Calculated properties

| crystal | system | functional | Rh-C distance in the transition state (breaking bond) [Å] | magnitude of the transition state's imaginary frequency (rigid slab) [cm-1] | net Bader charge on the adsorbate in the transition state [e] | zero-point correction to the forward barrier [eV] |
|---|---|---|---|---|---|---|
| reaction Rh(acac)(CO)2* → Rh(acac)(CO)* + CO* on Rh(111) precovered with 7.6 CO per nm² | 1.57 nm² cell, acac: acetylacetonate | rev-vdW-DF2 | 2.88 | 111 | 0.08 | -0.03 |